{"formula": "P63/mmc BN(0001) on R-3c AlF3(10-11)", "xc": "r2SCAN+rVV10", "work of separation [J/m²]": 0.173, "minimum atom–atom distance between film and substrate [Å]": 2.74, "dipole potential step across the interface [eV]": -0.161}